First-principles data

crystal & symmetry & case & theory & remark & result \\
\hline
NbIr$_5$Al$_4$ & P4/mmm & - & DFT (PBEsol) & - & heat of formation -0.88 eV per atom \\
W$_2$GaC & P6$_3$/mmc & at 1.5 GPa & DFT (r2SCAN) & - & D(E) averaged from about 0.2 eV below to about 0.2 eV above E$_F$ 0.498 states/eV per atom \\
SrCa$_2$Ga & P4/mmm & - & OFR2 & doubtful & average band velocity magnitude at E$_F$ 4.024 10⁵ m/s \\
HfTiTe6 & Pm & - & r2SCAN+rVV10 & - & bulk modulus B$_0$ 33 GPa \\